Computed values

Crystal	Space group	Functional	Magnetic moment [μB/atom]
CeCoSi (cerium cobalt silicide)	P4/nmm	DFT (r2SCAN)	0.42